Computed values

hybrid DFT (HSE06) gives B on Si's site next to Mg on Si's site in 4H-SiC [P63mc] (4H polytype, charge -1, spin 1, on the quasi-cubic site of Si and the quasi-cubic site of Si, about C1 symmetry, nucleus: C with 1 B at 1.67 Å, 2 Si at 1.88 to 1.89 Å and 1 Mg at 2.16 Å, with the most spin) (remark: the ground state is unsure) a ¹³C hyperfine A-tensor eigenvalue closest to zero of 1.69 MHz, a ¹³C hyperfine tensor eigenvalue with the second-largest absolute value of 4.08 MHz, a largest-magnitude principal value of the ¹³C hyperfine tensor of 82.3 MHz and a core polarisation term of the ¹³C isotropic HFCC of -31.7 MHz.
hybrid DFT (HSE06) predicts that Li on C's site in C [Fd-3m] (charge 0, spin 3/2, about C3v symmetry, nucleus: C with 3 C at 1.49 Å and 1 Li at 1.78 Å, 2.93 Å from the atom with the most spin, mean of 3 alike) has a ¹³C hyperfine A-tensor eigenvalue closest to zero of 17.3 MHz, a ¹³C hyperfine tensor eigenvalue with the second-largest absolute value of 17.3 MHz, a largest-magnitude principal value of the ¹³C hyperfine tensor of 71.4 MHz and a core polarisation term of the ¹³C isotropic HFCC of -20.7 MHz.